Calculated properties

Ba2CrS2Br2 (space group I4/mmm), transition: Néel; PBE force theorem; paramagnetic Curie temperature θ_p (force theorem) -447 K; magnon bandwidth W (force theorem) 53 meV; magnon velocity from the magnetic force theorem 27.0 km s⁻¹